Simulation summary

rev-vdW-DF2 run on alpha-cristobalite SiO2 (101) surface carrying 4.9 × 10¹⁴ single silanols/cm², band of the bend of OH bonded to Si (mixed with the Si-O stretch of OH bonded to Si; motion of the slab's own bonds; 2 modes per cell) at the reacting site before the step Mo(CO)6 → Mo(CO)5* + CO, 1.6 nm² cell (remark: not checked against measurements) finished: infrared intensity per cell for polarization perpendicular to the surface = 22 km/mol
HISS run on monoclinic hafnium oxide, W(i), net spin 0 μB at charge 0 and 1 μB at charge -1 (remark: the spin is unsure; this method missed its lab check) finished: (0/−) defect level above the top of the valence band = 5.81 eV, (0/−) defect level below the bottom of the conduction band = 0.77 eV